## ZnCdMg₂O₄ (space group #156)
DFT (PBEsol) results
lowest optical-branch frequency at the BZ center (negative for an imaginary mode): 49.32 cm-1